Crystal & Space group & Case & Functional & Remark & Result \\
\hline
spinel Mg$_{2}$VO$_{4}$ & - & substitutional Sc impurity at the vanadium site (Sc$_{\mathrm{V}}$), substitution level 1/4 & vdW-DF2 & - & density of states within about 0.4 eV of the Fermi level 0.265 states/eV per atom; spin polarisation near the Fermi level 92.36 %; net spin moment of the cell 1.998 μB; largest spin moment on one atom 0.822 μB \\
LiMgCl2Br & P21/m & (010) surface, 11.3 Å film & r2SCAN+D3(BJ) & - & computed band gap 5.53 eV \\
Sn$_{4}$PtS$_{3}$Se$_{7}$ & #8 & sheet, 1L & HSE06 hybrid DFT & doubtful: it includes the strain energy of another functional's geometry & formation energy -0.42 eV/atom \\
Zr$_{2}$PdNiCu$_{2}$In$_{2}$ & #115 & - & r2SCAN meta-GGA & - & density of states within about 0.4 eV of the Fermi level 0.415 states/eV per atom \\